First-principles data

Compound; Space group; System; Theory; Remark; Result
diamond cubic Si; Fd-3m; N on Si's site next to Sn on Si's site, charge 0, spin 1/2, about C3v symmetry, nucleus: N with 3 Si at 1.86 to 1.87 Å, part of the defect, 2.84 Å from the atom with the most spin; r²SCAN on HSE06 geometries; -; "quadrupole coupling eQVzz/h of ¹⁴N -2.35 MHz; net spin on the atom (in its Voronoi cell) 0.118 electrons"
Re₂Al; I4/mmm; native rhenium interstitial, in an open site, not as a dumbbell, lowest such form found; PBEsol + dilute-defect thermodynamics with r²SCAN vibrations; not checked against measurements; "log10 of the equilibrium concentration per lattice site at 400 °C (stoichiometric crystal) -58.7; log10 of the equilibrium concentration per lattice site at 400 °C (0.2 at.% excess Al) -61.2; log10 of the equilibrium concentration per lattice site at 400 °C (0.2 at.% excess Re) -56.2"
amorphous In-Ga-O with In:Ga = 2:1; -; "O atom (of a hydroxyl; neighbours Ga at 1.91 Å (which has 5 O), In at 2.32 Å (6 O); H at 0.973 Å; 0.97 Å from the defect) at interstitial H (charge +1; as a hydroxyl; nearest metals Ga at 2.4 Å, In at 2.7 Å, Ga at 2.8 Å, Ga at 3.0 Å and In at 3.2 Å)"; HSE06 on r²SCAN geometries; "such values missed their lab check; a learned potential made the glass"; "quadrupole coupling C_Q of ¹⁷O 7.46 MHz; field-gradient asymmetry η 0.64"
GaAl₇N₈; Cm; cadmium-on-gallium substitution, an ordered alloy; HSE06; "a lower state may be missing; the host's gap may be too narrow; not checked against measurements"; "transition level above valence band (+1/0) 0.40 eV; transition level below conduction band (+1/0) 4.83 eV; transition level above valence band (0/-1) 0.96 eV; transition level below conduction band (0/-1) 4.27 eV"